Computed values

formula & space group & system & theory & remark & result & lab value \\
\hline
Sb6STe8 & C2/m, no. 12 & sheet, 1 layer thick & LDA & doubtful & orientationally averaged effective hole mass (harmonic average) 0.250 mₑ & - \\
PdTiMoS6 (palladium titanium molybdenum sulfide) & Cm, no. 8 & sheet, 1 layer thick & PBE & doubtful: it includes the strain energy of another functional's geometry & enthalpy of formation -0.70 eV/atom & - \\
ZnAl2O4 spinel & Fd-3m & - & HSE06 & - & calculated largest energy gap near the Fermi level 6.169 eV; calculated energy of the lowest unoccupied state relative to the highest occupied state 6.169 eV & - \\
VMoN2 (vanadium molybdenum nitride) & P-3m1, no. 164 & - & r²SCAN & - & electronic DOS in a window of about ±0.2 eV centered on the Fermi energy 0.484 states/eV per atom; ⟨v_F⟩ 4.846 10⁵ m/s & - \\
beta-FeB & Pnma, no. 62 & iron-site cobalt, x_Co = 12.5% & PBE & - & electronic DOS in a window of about ±0.4 eV centered on the Fermi energy 0.766 states/eV per atom; spin polarization around the Fermi energy -61.36 %; net magnetic moment of the simulation cell (spin only) 7.962 Bohr magnetons; maximum local spin moment 1.288 Bohr magnetons & - \\
Ru5Pt intermetallic & Pmmn, no. 59 & ruthenium-site nickel (next to 1 Pt and 11 Ru), x_Ni = 5% & PBEsol & - & electronic DOS in a window of about ±0.4 eV centered on the Fermi energy 0.995 states/eV per atom & - \\
ZrTiSi2 (zirconium titanium silicide) & Pmn21, no. 31 & - & PBEsol & - & electronic DOS in a window of about ±0.4 eV centered on the Fermi energy 0.385 states/eV per atom & - \\
HfZrO4 (hafnium zirconium oxide) & P-421m, no. 113 & neutral zirconium vacancy, 24-atom supercell & PBEsol & doubtful & net magnetic moment of the simulation cell (spin only) 2 Bohr magnetons & - \\
InGaAlSb3 (indium gallium aluminum antimonide) & Imm2, no. 44 & - & PBEsol & - & unit cell dimension a 4.424 angstrom; lattice parameter b 4.431 angstrom; c lattice constant 18.82 angstrom; theoretical density 5.191 g/cc; avg. NN distance r_NN 2.691 angstrom; mean separation ⟨d⟩ between antimony and its 4 closest neighbors 2.714 angstrom & - \\
Si5CGe4 & R3m, no. 160 & (11-20) surface plane, slab thickness = 5.6 Å & PBEsol & - & avg. NN distance r_NN 2.260 angstrom; separation of the film's two opposite outermost atomic planes 4.803 angstrom; shortest interatomic contact 1.595 angstrom & - \\
YGa2 intermetallic & P6/mmm, no. 191 & (11-20) surface plane, slab thickness = 10.6 Å & PBEsol & doubtful: it includes the strain energy of another functional's geometry & surface energy 1.48 J m⁻² & - \\
MoRu & P-6m2 & (11-20) surface, 5.5 Å film & SevenNet-0 (machine-learned potential) & - & surface energy 2.88 J m⁻² & - \\
Hf3C2N & Immm, no. 71 & (001) surface plane, slab thickness = 9.7 Å & PBEsol & - & avg. NN distance r_NN 2.209 angstrom; separation of the film's two opposite outermost atomic planes 8.023 angstrom; shortest interatomic contact 2.148 angstrom & - \\
erniggliite (Tl2As2SnS6) & - & neutral thallium vacancy, 33-atom supercell & PBE & - & net magnetic moment of the simulation cell (spin only) 0.998 Bohr magnetons; maximum local spin moment 0.053 Bohr magnetons & - \\
zinc-blende GaP & - & - & PET-MAD-S 1.6 (machine-learned potential) & - & G_H 49.69 GPa; isotropic Young's modulus in the Voigt–Reuss–Hill (VRH) scheme 123.0 GPa; elastic tensor component C11 123.2 GPa; elastic tensor component C12 55.53 GPa; elastic tensor component C44 64.31 GPa; ν_H 0.237 & shear modulus 58 GPa (zincblende, isotropic polycrystal average), Young's modulus 140 GPa, C11 141.2 GPa (cubic ZnS structure), C12 62.03 GPa, C44 70.47 GPa (zincblende, single crystal, 300 K, n-type, 1-8e16 cm-3), Poisson's ratio 0.31 (single crystal) \\
KNaAlGaTe4 & I222 & - & PET-OMAD-S+D3(BJ) (machine-learned potential) & - & volume 27.1 Å³ per atom & - \\
TaRuO4 & Cmmm & (100) surface, 6.4 Å film & PBE & - & work function 4.88 eV & - \\
GeSSe & P3m1, no. 156 & neutral selenium-on-sulfur antisite (site 1 of 2), 24 atoms per supercell, pure elements as reference & PBE+D3(BJ) & - & E_form 0.24 eV & - \\
Sc2GaAlO6 (scandium gallium aluminum oxide) & R3, no. 146 & neutral oxygen vacancy (site 2 of 2), 40 atoms per supercell, pure elements as reference & PBEsol & - & E_form 5.48 eV & - \\
Al3AsSb2 & Imm2, no. 44 & (010) surface plane, slab thickness = 12.7 Å & LDA & - & electron affinity (EA) 4.50 eV & - \\
SnPtS4 (tin platinum sulfide) & P2/m, no. 10 & sheet, 3-layer & optB86b-vdW & - & IP 6.11 eV & - \\
LiMg2Pt & Fm-3m & - & PBE & - & electronic DOS in a window of about ±0.4 eV centered on the Fermi energy 0.343 states/eV per atom & - \\
NaO3Cl & P21/m, no. 11 & - & HSE06@PBE & - & calculated bandgap 6.81 eV & - \\
GeSi3 & R-3 & As substituting for Ge, 1 in 8 & PBEsol & - & electronic DOS in a window of about ±0.4 eV centered on the Fermi energy 0.197 states/eV per atom & - \\